Computed values

With transition-state theory on r²SCAN+rVV10, we obtain for the reaction B(C2H5)3(g) + NH2* → NH(B(C2H5)2)* + C2H6(g) (exchange with a surface group; the two bonds swap partners) at a surface Ga atom on otherwise uncovered (10$\bar{1}$0) surface of GaN (neighbouring N capped by H, 1.32 nm² simulation cell) (remark: not checked against measurements) a log10 k$_{int}$ (k$_{int}$ in s⁻¹, from an intermediate) at 700 °C of 7.5, a log10 k$_{int}$ (k$_{int}$ in s⁻¹, from an intermediate) at 900 °C of 8.5 and a log10 k$_{int}$ (k$_{int}$ in s⁻¹, from an intermediate) at 1100 °C of 9.1.
With transition-state theory on r²SCAN+rVV10, we obtain for the etch step (*Ge)GeHCl2 → *GeH + GeCl2(g) (GeCl2 leaving) on Ge(111) surface with each topmost Ge atom bonded to one H atom (simulation box with 1.25 nm² in-plane area) (remark: this method missed its lab check on barriers) a lg(k/s⁻¹) for surmounting the energy barrier at 25 °C of -14.1, a lg(k/s⁻¹) for surmounting the energy barrier at 250 °C of -2.5 and a lg(k/s⁻¹) for surmounting the energy barrier at 600 °C of 3.6.